DFT results

| Compound | Space group | System | lab value | Theory | Result |
|---|---|---|---|---|---|
| Rb<sub>5</sub>Mn<sub>2</sub>O<sub>8</sub>(O<sub>2</sub>)<sub>2</sub> | P-1, no. 2 | - | - | r²SCAN | volume per atom 17 Å³ per atom |
| LiMgNiScO4 | P4/mmm | - | - | r²SCAN+U | formation energy -2.7 eV atom⁻¹ |
| LiNiAl<sub>2</sub> | P6<sub>3</sub>/mmc, no. 194 | (11-20)-oriented surface, ISPIN = 1 | - | r²SCAN | E<sub>surf</sub> 1.2 J m-2 |
| Sc<sub>5</sub>AlN<sub>6</sub> | C2/m, no. 12 | - | - | HSE06 | calculated direct gap E<sub>g</sub>^dir 2.46 eV |
| BaB<sub>2</sub>O<sub>4</sub> | R-3, no. 148 | (0001)-oriented surface | - | r²SCAN | E<sub>surf</sub> 0.5 J m-2 |
| Bi<sub>9</sub>Sn<sub>8</sub>Te<sub>9</sub> | C2/m, no. 12 | - | - | r²SCAN+rVV10 | ρ 7.67 g/cm^3; decomposition energy (negative if stable) 35 meV per atom; cohesive energy E<sub>c</sub> 2.97 eV atom⁻¹; D(E<sub>F</sub>) 0.16 per eV per atom |
| Ti<sub>3</sub>Au<sub>2</sub>C<sub>2</sub> | P-3m1, no. 164 | - | - | r²SCAN | shear modulus 69 GPa; modulus of elasticity 181 GPa |
| CaBiReO<sub>6</sub> | P2<sub>1</sub>, no. 4 | - | - | r²SCAN | formation energy -2.0 eV atom⁻¹ |
| Cs<sub>6</sub>PtGa<sub>4</sub>S<sub>10</sub> | C2/m, no. 12 | (20-1)-oriented surface | - | r²SCAN | E<sub>surf</sub> 0.1 J m-2 |
| NiCu<sub>4</sub>Ge | P4/nmm, no. 129 | - | - | r²SCAN | shear modulus 50 GPa; modulus of elasticity 136 GPa |
| Na2Sc5AlSn2O2 | I4/mmm | - | - | r²SCAN | volume per atom 21 Å³ per atom |
| B<sub>13</sub>C<sub>3</sub>N<sub>12</sub> | P-3m1, no. 164 | - | - | r²SCAN | ρ 2.16 g/cm^3; decomposition energy (negative if stable) 38 meV per atom; cohesive energy E<sub>c</sub> 6.89 eV atom⁻¹ |
| WO<sub>3</sub> | P31m, no. 157 | - | WO3 (P21/c): smallest direct gap 3.5 eV (direct optical gap, photoelectrochemical), density 7.16 g/cm³ (crystalline, approximate) | HSE06 | calculated direct gap E<sub>g</sub>^dir 4.43 eV; ρ 6.40 g/cm^3; decomposition energy (negative if stable) 10 meV per atom |
| AgZn<sub>6</sub>AlTe<sub>2</sub>S<sub>6</sub> | Fmm2, no. 42 | - | - | derived from HSE06, and from the study of doping limits (r²SCAN, against HSE06's band edges) | energy difference between the n-type and p-type doping limits 0.52 eV |
| Ca<sub>4</sub>Ni<sub>3</sub>Sc(P<sub>2</sub>O<sub>7</sub>)<sub>4</sub> | P1, no. 1 | - | - | r²SCAN+U | calculated band gap E<sub>g</sub> 1.0 eV |
| Rb<sub>2</sub>HfO<sub>2</sub>(O<sub>2</sub>) | C2/c, no. 15 | - | - | HSE06 | calculated direct gap E<sub>g</sub>^dir 5.47 eV; calculated band gap with SOC 5.41 eV |
| Gd<sub>2</sub>YAl<sub>3</sub>Si<sub>2</sub>O<sub>10</sub>N<sub>2</sub> | I4<sub>1</sub>/a, no. 88 | - | - | r²SCAN+U ΔSCF, scaled to measurement | estimated lowest 4f→5d absorption energy of Ce³⁺ 1.99 eV |
| FeNiAs | Pm | (11-1) surface | - | r²SCAN | E<sub>surf</sub> 1.1 J m-2 |
| Ba<sub>8</sub>Sr<sub>8</sub>Y<sub>8</sub>Al<sub>5</sub>Si<sub>3</sub>O<sub>37</sub>N<sub>3</sub> | P1, no. 1 | - | - | r²SCAN | volume per atom 14 Å³ per atom |
| Ni<sub>2</sub>GaSi<sub>3</sub> | C222<sub>1</sub>, no. 20 | - | - | r²SCAN | calculated band gap E<sub>g</sub> 0.0 eV |
| LiAlS<sub>2</sub> | I-42d, no. 122 | - | - | r²SCAN | conduction-band density of states effective mass 0.43 mₑ; density of states effective mass of holes m<sub>dh</sub> 2.42 mₑ; minimum CB to CB+1 separation ΔE<sub>min</sub> around the CBM 0.83 eV; m*<sub>e</sub> along the lightest axis 0.41 mₑ; electron effective mass in the heaviest direction 0.50 mₑ; energy of the lowest opposite-spin conduction state above the conduction band minimum 0.00 eV |
| CuNb<sub>2</sub>O<sub>6</sub> | Immm, no. 71 | - | - | r²SCAN | maximum on-site magnetic moment 0.65 Bohr magnetons; saturation magnetisation μ_0M_s 0.00 T; FM stabilisation energy against the most favourable competing order -11 meV per magnetic atom |
| B<sub>5</sub>C<sub>2</sub>N<sub>5</sub> | P2/c, no. 13 | - | - | r²SCAN | volume per atom 9 Å³ per atom |
| Ba<sub>3</sub>Sc<sub>2</sub>O<sub>5</sub>Cl<sub>2</sub> | I4/mmm, no. 139 | - | - | r²SCAN | formation energy -3.4 eV atom⁻¹ |
| YAu<sub>3</sub>Zn<sub>2</sub> | P-3m1, no. 164 | - | - | PBEsol | ρ 12.47 g/cm^3; decomposition energy (negative if stable) 20 meV per atom; D(E<sub>F</sub>) 0.40 per eV per atom |
| BaB<sub>2</sub>C<sub>5</sub>H<sub>2</sub> | C2/m, no. 12 | - | - | r²SCAN | formation energy -0.2 eV atom⁻¹ |
| AgBeAlTe3 | Cc | - | - | derived from a search for surface states (r²SCAN+rVV10) | fraction of the bulk semilocal band gap retained at the surface 97 % |
| ordered OsGa<sub>0.5</sub>Al<sub>1.5</sub> | C2, no. 5 | - | - | TASK | calculated TASK band gap indirectness (E<sub>dir</sub> − E<sub>g</sub>) 0.45 eV |
| MnCo<sub>4</sub>Pt<sub>3</sub> | R-3m, no. 166 | - | - | r²SCAN | shear modulus 93 GPa; modulus of elasticity 241 GPa |
| K<sub>2</sub>PbZnO<sub>4</sub> | Pc, no. 7 | - | - | r²SCAN | bulk modulus K 44 GPa |
| RuZnSn | Cmcm, no. 63 | - | - | r²SCAN | shear modulus 63 GPa; modulus of elasticity 165 GPa |
| ZnGaAlTeSe3 | P1 | - | - | HSE06 | calculated band gap E<sub>g</sub> 2.4 eV |